DFT-PBEsol run on Ti3Sn [No. 221] (remark: doubtful) finished: mean Fermi velocity = 1.914 10⁵ m/s
HSEsol run on AgAuSn2 [No. 123] (remark: doubtful) finished: mean Fermi velocity = 10.57 10⁵ m/s
v2-sregTM run on Cu3Au-type CrPt3 (remark: doubtful) finished: mean Fermi velocity = 2.889 10⁵ m/s
DFT-PBEsol run on Nb2MoZn [No. 123], -2.25% uniaxial strain along [110] (remark: doubtful) finished: mean Fermi velocity = 4.237 10⁵ m/s
TM run on Ca2PtAu [No. 123] finished: mean Fermi velocity = 6.854 10⁵ m/s
DFT-PBEsol run on ZrHfN2 [No. 187] (remark: doubtful) finished: mean Fermi velocity = 4.832 10⁵ m/s
HISS+SOC run on Zn2PtAg [No. 123] (remark: doubtful) finished: mean Fermi velocity = 12.93 10⁵ m/s
TASK run on CsAs [No. 63] (remark: doubtful: the k-mesh, or the interpolation on it, may be too coarse) finished: mean Fermi velocity = 3.272 10⁵ m/s
MVS run on TiTaNbRh [No. 216] (remark: doubtful) finished: mean Fermi velocity = 2.981 10⁵ m/s
DFT-r2SCAN run on AuCu2Sn [I-4m2] (remark: doubtful) finished: mean Fermi velocity = 9.584 10⁵ m/s
rev-vdW-DF2 run on AgAuIn2 [No. 38] (remark: doubtful) finished: mean Fermi velocity = 11.10 10⁵ m/s
DFT-r2SCAN run on Ru2ZrN [Cmmm] (remark: doubtful) finished: mean Fermi velocity = 3.639 10⁵ m/s
OFR2 run on WPd2In [No. 123] (remark: doubtful) finished: mean Fermi velocity = 4.580 10⁵ m/s
DFT-PBEsol run on La2OsPd [No. 38] (remark: doubtful: two programs disagree under PBEsol) finished: mean Fermi velocity = 2.614 10⁵ m/s
DFT-r2SCAN run on Pt3Al [No. 187] (remark: doubtful) finished: mean Fermi velocity = 7.140 10⁵ m/s
vdW-DF2 run on V2MoCu [No. 225] (remark: doubtful) finished: mean Fermi velocity = 2.170 10⁵ m/s